DFT results

* orthorhombic GdScO3 (100) on an orthorhombic SiS2 (110) substrate, fit 2: r²SCAN+rVV10 with HSE06 band edges (remark: 4f levels left out) valence band offset ΔEv (positive if lower in SiS2) 0.429 eV, conduction band offset ΔEc (positive if lower in SiS2) 2.84 eV
* orthorhombic BaTiO3 (100) on a cubic TiNiSn (110) substrate, fit 2: r²SCAN+rVV10 with HSE06 band edges valence band offset ΔEv (positive if lower in TiNiSn) -2.95 eV, conduction band offset ΔEc (positive if lower in TiNiSn) -0.0338 eV
* I4/mmm Ba2SnO4(001) on I41/amd TbPO4(110): r²SCAN+rVV10 with HSE06 band edges (remark: 4f levels left out) valence band offset ΔEv (positive if lower in TbPO4) 1.43 eV, conduction band offset ΔEc (positive if lower in TbPO4) -2.06 eV
* cubic Ge (100) on an orthorhombic SrHfO3 (010) substrate: r²SCAN+rVV10 with HSE06 band edges valence band offset ΔEv (positive if lower in SrHfO3) 4.31 eV, conduction band offset ΔEc (positive if lower in SrHfO3) -0.761 eV [observed: the interface of SrHfO3 with Ge: valence band offset 3.27 eV (Ge's edge is the higher)]
* Cmc21 Ge2ON2(110) on Pna21 MgSiN2(010): r²SCAN+rVV10 with HSE06 band edges valence band offset ΔEv (positive if lower in MgSiN2) -1.28 eV, conduction band offset ΔEc (positive if lower in MgSiN2) -2.41 eV
* tetragonal SnO2 (100) on a trigonal Si3N4 (10-10) substrate: r²SCAN+rVV10 with HSE06 band edges valence band offset ΔEv (positive if lower in Si3N4) -1.67 eV, conduction band offset ΔEc (positive if lower in Si3N4) -4.96 eV
* orthorhombic BiGaO3 (100) on an orthorhombic Si2N2O (110) substrate: r²SCAN+rVV10 with HSE06 band edges valence band offset ΔEv (positive if lower in Si2N2O) 0.517 eV, conduction band offset ΔEc (positive if lower in Si2N2O) -3.19 eV
* tetragonal La2O2Te (101) on a trigonal MgCl2 (0001) substrate: r²SCAN+rVV10 with HSE06 band edges valence band offset ΔEv (positive if lower in MgCl2) 5.96 eV, conduction band offset ΔEc (positive if lower in MgCl2) 1.57 eV
* hexagonal CdSe (0001)A on a rhombohedral KErTe2 (0001) substrate: r²SCAN+rVV10 with HSE06 band edges (remark: 4f levels left out) valence band offset ΔEv (positive if lower in KErTe2) -0.863 eV, conduction band offset ΔEc (positive if lower in KErTe2) -1.05 eV
* orthorhombic LaBO3 (101) on an orthorhombic ScAlN2 (010) [wurtzite (10-10)] substrate: r²SCAN+rVV10 with HSE06 band edges valence band offset ΔEv (positive if lower in ScAlN2) -2.24 eV, conduction band offset ΔEc (positive if lower in ScAlN2) 0.288 eV
* Pnma BaCl2(001) on Pm-3m SrTiO3(100): r²SCAN+rVV10 with HSE06 band edges valence band offset ΔEv (positive if lower in SrTiO3) -0.365 eV, conduction band offset ΔEc (positive if lower in SrTiO3) 2.55 eV
* rhombohedral NaTmS2 (10-14) on a cubic SrS (100) substrate: r²SCAN+rVV10 with HSE06 band edges (remark: 4f levels left out) valence band offset ΔEv (positive if lower in SrS) -0.287 eV, conduction band offset ΔEc (positive if lower in SrS) -0.537 eV